Crystal  Symmetry  Method  ΔH$_{f}$ [eV atom⁻¹]
Sc$_{4}$PtNi$_{2}$Ge  R-3m  DFT (PBEsol)  -0.77
WNiRu  Cmmm  RPA@r2SCAN  0.12
MoCu$_{8}$  I4/mmm  DFT (PBEsol)  0.17
Nb$_{2}$Ni  I4/mcm  DFT (PBEsol)  -0.17